First-principles data

Compound	Space group	Case	Method	Remark	Result	lab value
Ba₄PoTe₃	Pm3̄m	(001) biaxial strain, ε = +1.6%	r2SCAN	-	crystal density 5.153 g/cm^3; average nearest-neighbor distance 3.534 Å; shortest Ba nearest-neighbour distance 3.534 Å; distance from Ba to its farthest first-shell neighbor 3.606 Å; lattice strain perpendicular to the (001) planes -0.412 %	-
Nd₂Ir₃Pt	R3̄m	-	PBEsol	doubtful	crystal density 16.29 g/cm^3	-
SrZnO2	Cmcm	-	HSE06	-	crystal density 5.548 g/cm^3; average nearest-neighbor distance 2.122 Å; length of lattice vector a 3.342 Å; cell parameter along the b axis 11.39 Å; cell length c 5.815 Å; average distance from the Sr site to its 6 nearest neighbors 2.588 Å	-
In3GaP4	P-4m2	-	r2SCAN	-	crystal density 4.594 g/cm^3; average nearest-neighbor distance 2.493 Å; length of lattice vector a 4.089 Å; cell length c 11.63 Å; average distance from the P site to its 4 nearest neighbors 2.510 Å	-
BaCaAg4S4	C2/m	-	r2SCAN	-	crystal density 5.432 g/cm^3; average nearest-neighbor distance 2.697 Å; length of lattice vector a 15.90 Å; cell parameter along the b axis 4.299 Å; cell length c 7.455 Å; β (conventional cell) 117.8 °	-
Pb₄As₂ClBr	P2/m	-	r2SCAN	-	crystal density 7.518 g/cm^3; average nearest-neighbor distance 3.039 Å; length of lattice vector a 7.540 Å; cell parameter along the b axis 4.353 Å; cell length c 7.779 Å; β (conventional cell) 108.8 °	-
Ba₂LuPO₆	Fm3̄m	(001) biaxial strain, ε = +0.8%	r2SCAN	-	crystal density 7.515 g/cm^3; average nearest-neighbor distance 2.018 Å; shortest Ba nearest-neighbour distance 2.828 Å; distance from Ba to its farthest first-shell neighbor 2.847 Å; lattice strain perpendicular to the (001) planes -0.596 %	-
Cs₃YNb₂O₈	P3̄m1	-	r2SCAN	-	crystal density 4.623 g/cm^3; average nearest-neighbor distance 2.130 Å; length of lattice vector a 6.303 Å; cell length c 8.366 Å; mean shortest distance from Cs to any other atom 3.040 Å	-
La₂Sb	P4/nmm	-	r2SCAN	-	crystal density 6.608 g/cm^3; average nearest-neighbor distance 3.320 Å; length of lattice vector a 4.684 Å; cell length c 9.154 Å; average distance from the La site to the atoms in its nearest-neighbour shell 3.384 Å	La2Sb (I4/mmm): density = 6.87 g/cm³ (298 K, X-ray density)
Li₂Cd₂PAs	R3m	-	r2SCAN	-	crystal density 4.832 g/cm^3; average nearest-neighbor distance 2.657 Å; length of lattice vector a 4.376 Å; cell length c 21.43 Å; average distance from the As site to its 8 nearest neighbors 2.698 Å	-
MgIn2TiO6	R3	-	HSE06	-	crystal density 5.827 g/cm^3; average nearest-neighbor distance 1.991 Å; length of lattice vector a 5.279 Å; cell length c 14.09 Å; average distance from the In site to its 6 nearest neighbors 2.182 Å	-
NbMo7	Cmmm	-	r2SCAN	-	crystal density 9.989 g/cm^3; average nearest-neighbor distance 2.736 Å; length of lattice vector a 6.331 Å; cell parameter along the b axis 8.973 Å; cell length c 4.475 Å; average distance from the Nb site to its 8 nearest neighbors 2.747 Å	-
TiNi₄Ga	F4̄3m	-	r2SCAN	-	crystal density 8.171 g/cm^3; average nearest-neighbor distance 2.464 Å; length of lattice vector a 6.592 Å; average distance from the Ti site to its 16 nearest neighbors 2.763 Å	-
BeS	P-3m1	-	r2SCAN+D3(BJ)	-	crystal density 2.188 g/cm^3; average nearest-neighbor distance 2.081 Å; length of lattice vector a 3.458 Å; cell length c 6.018 Å; smallest separation between any beryllium atom and another atom 2.081 Å	BeS (ZnS type, F-43m): density = 2.36 g/cm³
BeZnTe₂	P4̄m2	-	r2SCAN	-	crystal density 5.357 g/cm^3; average nearest-neighbor distance 2.518 Å; Zn–neighbour distance averaged over the 4 closest atoms 2.622 Å; Be–neighbour distance averaged over the 4 closest atoms 2.483 Å	-
Sn3TeSe5	R3	-	r2SCAN+D3(BJ)	-	crystal density 5.909 g/cm^3; average nearest-neighbor distance 2.731 Å; length of lattice vector a 6.711 Å; cell length c 18.99 Å; average distance from the Sn site to its 6 nearest neighbors 2.752 Å	-